Calculated properties

SrFeTi(PO4)3 [R3c] was studied in HSE06, where its maximum absolute site-projected moment within Fe spheres equals 4.08 Bohr magnetons.

Within HSE06, Cs2KUBr6 [Fm-3m] is found to have a maximum absolute site-projected moment within U spheres of 2.77 Bohr magnetons.

Cu2MgF6 [Pnnm] was studied in HSE06, where its maximum absolute site-projected moment within Cu spheres equals 0.83 Bohr magnetons.

Ba3YGa2O8 [C2/m] was studied in HSE06, where its maximum absolute site-projected moment within O spheres equals 0.43 Bohr magnetons.